When Zn and Si co-doped wurtzite AlN (8.33% and 8.33% of cation sites, respectively) ((0001) thin film under -2% biaxial strain, one quasirandom Al40Zn4Si4N48 supercell, monodomain state) is calculated with r2SCAN (remark: not checked against measurements), the piezoelectric coefficient e33 is 1.02 C m⁻², the piezoelectric coefficient e31 is -0.68 C m⁻², the piezoelectric coefficient e15 is -0.44 C m⁻² and the e31,f is -0.94 C m⁻². When polar orthorhombic (Pca21) HfO2 with Dy on 6.25% of the cation sites and compensating vacancies on 1.56% of the O sites (fully relaxed (zero stress), one Hf30Dy2O63 SQS realization, single ferroelectric domain, Voigt axes 1 ∥ long lattice vector and 3 ∥ P counted from fluorite) is calculated with r2SCAN+rVV10 (remark: not checked against measurements), the piezoelectric coefficient e33 is -1.37 C m⁻², the piezoelectric coefficient e31 is -1.37 C m⁻², the piezoelectric coefficient e32 is -1.42 C m⁻², the piezoelectric coefficient e15 is -0.19 C m⁻² and the piezoelectric coefficient e24 is 0.61 C m⁻². We ran r2SCAN+rVV10 on Be and Hf co-doped wurtzite AlN (4.17% and 4.17% of cation sites, respectively) (fully relaxed, single Al44Be2Hf2N48 SQS, single domain) (remark: not checked against measurements) and found that its piezoelectric coefficient e33 is 1.64 C m⁻², its piezoelectric coefficient e31 is -0.59 C m⁻², its piezoelectric coefficient e15 is -0.29 C m⁻² and its e31,f is -1.12 C m⁻². We ran r2SCAN+rVV10 on wurtzite AlN:Ge with 6.25% cation-site substitution and 2.08% of cation sites vacant for charge compensation (fully relaxed, single Al44Ge3N48 SQS, single domain) (remark: not checked against measurements) and found that its piezoelectric coefficient e33 is 1.56 C m⁻², its piezoelectric coefficient e31 is -0.64 C m⁻², its piezoelectric coefficient e15 is -0.31 C m⁻² and its e31,f is -1.09 C m⁻². When wurtzite-type ZnO with strontium substituted on 16.7% of the cation sites (fully relaxed, single Zn40Sr8O48 SQS, single domain) is calculated with r2SCAN (remark: not checked against measurements), the piezoelectric coefficient e33 is 1.30 C m⁻², the piezoelectric coefficient e31 is -0.64 C m⁻², the piezoelectric coefficient e15 is -0.48 C m⁻² and the e31,f is -1.40 C m⁻². We ran r2SCAN+rVV10 on B4 ZnO with 2.08% Se occupancy of the anion site (variable-cell relaxation to zero stress, Zn48O47Se supercell, single-domain state) (remark: not checked against measurements) and found that its piezoelectric coefficient e33 is 1.32 C m⁻², its piezoelectric coefficient e31 is -0.65 C m⁻², its piezoelectric coefficient e15 is -0.52 C m⁻² and its e31,f is -1.34 C m⁻². When w-GaN with Mg at 18.8% of the metal sites and charge-balancing vacancies at 6.25% of the N sites (fully relaxed, single Ga39Mg9N45 SQS, single domain) is calculated with LDA (remark: not checked against measurements), the piezoelectric coefficient e33 is 0.97 C m⁻², the piezoelectric coefficient e31 is -0.45 C m⁻², the piezoelectric coefficient e15 is -0.34 C m⁻² and the e31,f is -0.73 C m⁻². When C-substituted Pca2₁ Hf0.5Zr0.5O2, 6.25% of cation sites (fully relaxed (zero stress), one Hf15Zr15C2O64 SQS realization, single ferroelectric domain, Voigt axes 1 ∥ long lattice vector and 3 ∥ P counted from fluorite) is calculated with LDA (remark: not checked against measurements), the piezoelectric coefficient e33 is -0.87 C m⁻², the piezoelectric coefficient e31 is -0.90 C m⁻², the piezoelectric coefficient e32 is -1.04 C m⁻², the piezoelectric coefficient e15 is -0.12 C m⁻² and the piezoelectric coefficient e24 is 0.57 C m⁻². When polar orthorhombic (Pca21) ZrO2 with Ti on 25% of the cation sites (stress-free, one quasi-random Zr24Ti8O64 cell, single domain, axis 1 the long one and 3 along the polarization as counted from fluorite) is calculated with LDA (remark: not checked against measurements; functionals disagree widely), the piezoelectric coefficient e33 is -2.20 C m⁻². We ran LDA on polar orthorhombic (Pca21) HfO2 with Ti on 6.25% of the cation sites ((001) film at -1% biaxial strain, one quasi-random Hf30Ti2O64 cell, single domain, axis 1 the long one and 3 along the polarization as counted from fluorite) (remark: not checked against measurements) and found that its piezoelectric coefficient e33 is -1.18 C m⁻², its piezoelectric coefficient e31 is -1.15 C m⁻², its piezoelectric coefficient e32 is -1.47 C m⁻², its piezoelectric coefficient e15 is -0.13 C m⁻² and its piezoelectric coefficient e24 is 0.84 C m⁻². We ran HSE06 on polar orthorhombic (Pca21) ZrO2 with Ba on 9.38% of the cation sites and compensating vacancies on 4.69% of the O sites (fully relaxed (zero stress), one Zr29Ba3O61 SQS realization, single ferroelectric domain, Voigt axes 1 ∥ long lattice vector and 3 ∥ P counted from fluorite) (remark: not checked against measurements; the polar phase is strongly distorted) and found that its piezoelectric coefficient e33 is -1.01 C m⁻², its piezoelectric coefficient e31 is -0.44 C m⁻², its piezoelectric coefficient e32 is -1.10 C m⁻², its piezoelectric coefficient e15 is 0.15 C m⁻² and its piezoelectric coefficient e24 is 0.38 C m⁻². When wurtzite AlN:Si with 6.25% cation-site substitution and 2.08% of cation sites vacant for charge compensation ((0001) thin film under -2% biaxial strain, one quasirandom Al44Si3N48 supercell, monodomain state) is calculated with r2SCAN+rVV10 (remark: not checked against measurements), the piezoelectric coefficient e33 is 1.18 C m⁻², the piezoelectric coefficient e31 is -0.70 C m⁻², the piezoelectric coefficient e15 is -0.47 C m⁻² and the e31,f is -0.99 C m⁻². We ran r2SCAN on wurtzite AlN with Li on 16.7% of the cation sites and Ta on 16.7% of the cation sites (stress-free, one quasi-random Al32Li8Ta8N48 cell, single domain) (remark: not checked against measurements; functionals disagree widely) and found that its piezoelectric coefficient e33 is 3.31 C m⁻². We ran PBEsol on polar orthorhombic (Pca21) ZrO2 with N on 3.12% of the anion sites and H on 3.12% of the anion sites (no applied stress, Zr32O60N2H2 model cell, single-domain crystal, axis convention: 1 the longest axis, 3 parallel to P on the fluorite-referenced branch) (remark: not checked against measurements) and found that its piezoelectric coefficient e33 is -1.18 C m⁻², its piezoelectric coefficient e31 is -1.34 C m⁻², its piezoelectric coefficient e32 is -1.64 C m⁻², its piezoelectric coefficient e15 is -0.21 C m⁻² and its piezoelectric coefficient e24 is 0.70 C m⁻². We ran PBEsol on polar orthorhombic (Pca21) HfO2 with Sc on 12.5% of the cation sites and compensating vacancies on 3.12% of the O sites ((111) film, +2% biaxial strain, Hf28Sc4O62 SQS cell, single domain, axis 1 = long axis, axis 3 ∥ P (fluorite reference)) (remark: not checked against measurements) and found that its piezoelectric coefficient e33 is -0.46 C m⁻², its piezoelectric coefficient e31 is -1.28 C m⁻², its piezoelectric coefficient e32 is -0.98 C m⁻², its piezoelectric coefficient e15 is -0.09 C m⁻² and its piezoelectric coefficient e24 is 0.79 C m⁻². We ran r2SCAN on polar orthorhombic (Pca21) HfO2 with Mn on 9.38% of the cation sites and compensating vacancies on 4.69% of the O sites (fully relaxed (zero stress), one Hf29Mn3O61 SQS realization, single ferroelectric domain, Voigt axes 1 ∥ long lattice vector and 3 ∥ P counted from fluorite) (remark: not checked against measurements; the polar phase is strongly distorted) and found that its piezoelectric coefficient e33 is 0.69 C m⁻², its piezoelectric coefficient e31 is 0.53 C m⁻², its piezoelectric coefficient e32 is -0.53 C m⁻², its piezoelectric coefficient e15 is -0.02 C m⁻² and its piezoelectric coefficient e24 is 0.87 C m⁻². When polar orthorhombic (Pca21) HfO2 with Mg on 9.38% of the cation sites and compensating vacancies on 4.69% of the O sites (fully relaxed (zero stress), one Hf29Mg3O61 SQS realization, single ferroelectric domain, Voigt axes 1 ∥ long lattice vector and 3 ∥ P counted from fluorite) is calculated with r2SCAN (remark: not checked against measurements; functionals disagree widely), the piezoelectric coefficient e33 is -0.80 C m⁻². When Y,Si-codoped polar orthorhombic (Pca2_1) HfO2 with Y on 6.25% and Si on 3.12% of the cation sites and compensating vacancies on 1.56% of the O sites (fully relaxed (zero stress), one Hf29Y2SiO63 SQS realization, single ferroelectric domain, Voigt axes 1 ∥ long lattice vector and 3 ∥ P counted from fluorite) is calculated with HSE06 (remark: not checked against measurements), the piezoelectric coefficient e33 is -0.88 C m⁻², the piezoelectric coefficient e31 is -1.22 C m⁻², the piezoelectric coefficient e32 is -1.00 C m⁻², the piezoelectric coefficient e15 is -0.11 C m⁻² and the piezoelectric coefficient e24 is 0.55 C m⁻². When wurtzite ZnO with Na on 4.17% of the cation sites and compensating vacancies on 2.08% of the O sites (stress-free, one quasi-random Zn46Na2O47 cell, single domain) is calculated with HSE06 (remark: not checked against measurements), the piezoelectric coefficient e33 is 1.15 C m⁻², the piezoelectric coefficient e31 is -0.54 C m⁻², the piezoelectric coefficient e15 is -0.41 C m⁻² and the e31,f is -1.11 C m⁻². When Mg and Si co-doped wurtzite AlN (16.7% and 16.7% of cation sites, respectively) ((0001) thin film under -3% biaxial strain, one quasirandom Al32Mg8Si8N48 supercell, monodomain state) is calculated with r2SCAN (remark: not checked against measurements), the piezoelectric coefficient e33 is 0.88 C m⁻², the piezoelectric coefficient e31 is -0.74 C m⁻², the piezoelectric coefficient e15 is -0.52 C m⁻² and the e31,f is -0.97 C m⁻². When Y,Ce-codoped polar orthorhombic (Pca2_1) Hf0.5Zr0.5O2 with Y on 12.5% and Ce on 6.25% of the cation sites and compensating vacancies on 3.12% of the O sites (fully relaxed (zero stress), one Hf13Zr13Y4Ce2O62 SQS realization, single ferroelectric domain, Voigt axes 1 ∥ long lattice vector and 3 ∥ P counted from fluorite) is calculated with r2SCAN+rVV10 (remark: not checked against measurements; the polar phase is strongly distorted; a more distorted form of the stress-free polar phase is lower; functionals disagree widely), the piezoelectric coefficient e33 is -0.57 C m⁻². When wurtzite-type Ga0.75Sc0.25N with aluminum substituted on 33.3% of the cation sites (fully relaxed, single Ga20Al16Sc12N48 SQS, single domain) is calculated with HSE06 (remark: not checked against measurements), the piezoelectric coefficient e33 is 1.80 C m⁻², the piezoelectric coefficient e31 is -0.58 C m⁻², the piezoelectric coefficient e15 is -0.26 C m⁻² and the e31,f is -1.42 C m⁻². When Mg and Si co-doped wurtzite GaN (25% and 25% of cation sites, respectively) (fully relaxed, single Ga24Mg12Si12N48 SQS, single domain) is calculated with r2SCAN+rVV10 (remark: not checked against measurements), the piezoelectric coefficient e33 is 1.09 C m⁻², the piezoelectric coefficient e31 is -0.45 C m⁻², the piezoelectric coefficient e15 is -0.28 C m⁻² and the e31,f is -0.76 C m⁻². When wurtzite GaN with Zn on 12.5% of the cation sites and Zr on 12.5% of the cation sites (stress-free, one quasi-random Ga36Zn6Zr6N48 cell, single domain) is calculated with r2SCAN+rVV10 (remark: not checked against measurements), the piezoelectric coefficient e33 is 1.69 C m⁻², the piezoelectric coefficient e31 is -0.61 C m⁻², the piezoelectric coefficient e15 is -0.29 C m⁻² and the e31,f is -1.29 C m⁻².